Task: estimate the r2SCAN+rVV10 result for the (100) surface of GeNb$_{2}$Te$_{4}$ (P2$_{1}$/c, no. 14).
Answer: valence band maximum below the vacuum level 4.6 eV

Task: estimate the DFT (r2SCAN) result for the (110) surface of AlBaNbO$_{6}$Sr (F$\bar{4}$3m, no. 216).
Answer: valence band maximum below the vacuum level 6.2 eV

Q: What does r2SCAN+rVV10 give for the (0001) surface of O$_{4}$Tl$_{2}$W (P$\bar{3}$m1, no. 164)?
A: The valence band maximum below the vacuum level is 5.6 eV.

Q: What does r2SCAN+rVV10 give for the (100) surface of F$_{4}$OSi$_{2}$Te (Cmcm, no. 63)?
A: The valence band maximum below the vacuum level is 6.7 eV.

Task: estimate the r2SCAN+rVV10 result for the (110) surface of Hg4SeS3 (Pmn21).
Answer: valence band maximum below the vacuum level 5.7 eV

As measured, CuInS2 (I-42d) has an ionisation energy of 5.05 eV.
Q: What does r2SCAN+rVV10 give for the (110) surface of chalcopyrite CuInS$_{2}$ (I$\bar{4}$2d, no. 122)?
A: The valence band maximum below the vacuum level is 5.2 eV.

Q: What does r2SCAN+rVV10 give for the (210) surface of ScTe$_{2}$ (Pa$\bar{3}$, no. 205)?
A: The valence band maximum below the vacuum level is 5.1 eV.

In the lab, HgTe (F-43m) shows an ionisation energy of 5.5 eV (photoelectric threshold).
Task: estimate the r2SCAN+rVV10 result for the (100) surface of cubic HgTe (F$\bar{4}$3m, no. 216).
Answer: valence band maximum below the vacuum level 5.1 eV

Task: estimate the r2SCAN+rVV10 result for the (11$\bar{2}$0) surface of BaO$_{6}$SiTe (P312, no. 149).
Answer: valence band maximum below the vacuum level 6.7 eV

Q: What does r2SCAN+rVV10 give for the (131) surface of CaO$_{3}$Sr$_{2}$ (C2/m, no. 12)?
A: The valence band maximum below the vacuum level is 3.9 eV.

Q: What does DFT (r2SCAN) give for the (100) surface of HgP$_{4}$Sn$_{2}$Zn (I$\bar{4}$, no. 82)?
A: The valence band maximum below the vacuum level is 5.3 eV.

Q: What does DFT (r2SCAN) give for the (001) surface of CaNa$_{2}$O$_{7}$P$_{2}$ (P$\bar{1}$, no. 2)?
A: The valence band maximum below the vacuum level is 6.4 eV.